Calculated properties

We ran Eliashberg theory (on r2SCAN's linear response, with PBEsol's spin-orbit correction) on HfZrN2 (R-3m) and found that its ξ0 (clean limit, r2SCAN + any SOC correction) is 52 nm, its λ × mean-squared phonon energy from r2SCAN (SOC correction included, if any) is 1164 meV² and its logarithmically averaged phonon energy ħω_log is 25.8 meV.

When Ga2O4Pb (Ama2) is calculated with Kwant, on bands from HSE06 with spin-orbit coupling (remark: or less), the tunnelling current density under 0.3 V reverse bias is -6 log₁₀ of A/cm².

When MgCrFe2B4 (Pmmm) is calculated with DFT (PBEsol), the atomic volume is 9 Å³/atom.

We ran the Bethe-Salpeter equation for an X-ray absorption spectrum (on r2SCAN's bands) on Ge3Mg2O8 (C2/m) (remark: at one of O's 3 sites) and found that its O K-edge XANES first-peak cross section (BSE) is 2.29 Mb.

When Nb6PdRh (P4/mmm) is calculated with DFT (r2SCAN), the width of the photon-energy range with indefinite permittivity is 0.00 eV, the CIELAB chroma is 5, the lightness L* is 89, the CIELAB red–green component is -1, the b* is 5 and the minimum plasma frequency over polarization directions is 3.87 eV.

We ran Boltzmann equation in r2SCAN+rVV10, with Hg's mass set to 24.3 on HgMgTe2 (I-42d) (temperature: 300, mass of: Hg, mass: 24.3) and found that its coherence fraction κC/(κP + κC) at 300 K from r2SCAN BTE calculations with one element's mass modified is 7.48 %, its Γ_4ph/Γ_total of heat-carrying phonons at 300 K (r2SCAN, BTE, mass of one element changed) is 34.1 %, its phonon MFP at 50% κL accumulation at 300 K from the r2SCAN BTE with the atomic mass of one element modified is 45.6 nm, its BTE-calculated LTC along the a axis at 300 K using r2SCAN with one element assigned a different mass is 1.98 W m⁻¹ K⁻¹, its r2SCAN lattice thermal conductivity κ_lat in the b direction at 300 K from the Boltzmann transport equation with one element's mass altered is 1.98 W m⁻¹ K⁻¹ and its lattice thermal conductivity along the c axis at 300 K (BTE, r2SCAN, one element's mass modified) is 1.77 W m⁻¹ K⁻¹.

When BiGa2S4 (P4/nnc) is calculated with hybrid DFT (HSE06), the HSE06 hole complexity factor is 2.0, the HSE06 hole effective mass along the lightest direction is 1.87 m0, the largest principal hole effective mass (HSE06) is 5.81 m0, the minimum vertical separation between the two highest valence bands near the VBM (HSE06) is 0.00 eV, the assured valence-band Fermi surface complexity factor Nv*K* from HSE06 is 1.9 and the assured valence-band density of states effective mass at the HSE06 level is 3.68 m0.

We ran DFT (r2SCAN) on CoRu (Pmma) and found that its elastic shear modulus is 131 GPa and its modulus of elasticity in tension is 334 GPa.

When the (211) surface of Cr3IrN (Pm-3m) is calculated with DFT (r2SCAN), the surface energy is 2.4 J/m².

We ran Boltzmann equation in r2SCAN+U on Mg3NiO4 (Pm-3m) (remark: without scattering by spins) and found that its κ_lat anisotropy ratio (max/min) at 300 K from BTE calculations using r2SCAN with a Hubbard U correction is 1.00, its κ_lat along the lowest-conductivity axis (T = 300 K, BTE, r²SCAN+U) is 38.11 W m⁻¹ K⁻¹, its κl,avg (300 K, phonon BTE, r2SCAN+U) is 38.11 W m⁻¹ K⁻¹ and its average lattice thermal conductivity at 300 K for a grain size of 20 nm (r2SCAN+U) is 9.97 W m⁻¹ K⁻¹.

We ran Boltzmann equation in r2SCAN, with Zn's mass set to 24.3 on ilmenite-type ZnGeO3 (R-3) (temperature: 300, grain: 20, mass of: Zn, mass: 24.3) and found that its orientationally averaged lattice thermal conductivity κ_lat with boundary scattering in 20 nm grains and the mass of one element changed (r²SCAN-BTE, T = 300 K) is 5.00 W m⁻¹ K⁻¹.

When SnV4O12 (P-1) is calculated with hybrid DFT (HSE06), the calculated bandgap is 3.6 eV.

When Ca4O20Si4Sn3Ti (P-1) is calculated with hybrid DFT (HSE06), the magnetic moment is 0.0 μ_B/atom.

We ran hybrid DFT (HSE06) on LuMoO4 (C2/c) (temperature: 300) and found that its fractional four-phonon scattering rate Γ4/Γ_tot of heat-carrying phonons at 300 K from the HSE06 Boltzmann transport equation (BTE) is 4.7 % and its phonon MFP at 50% of cumulative κL at 300 K from the HSE06 Boltzmann transport equation is 31.7 nm.

When Ti5Ga3B (P63/mcm) is calculated with DFT (r2SCAN), the magnetic moment is 0.0 μ_B/atom.

We ran DFT (r2SCAN) on FeMg5Rh6 (P4/mmm) and found that its second-highest principal plasma energy divided by the highest is 1, its solar absorptance of a flat surface is 35 %, its visible light transmittance of a film 200 nm thick is 0.00 %, its −Re(ε)/Im(ε) at a wavelength of 555 nm is 0.23, its optical reflectance for 555 nm light is 54 % and its polarization-dependent reflectance difference (555 nm) is 6 points.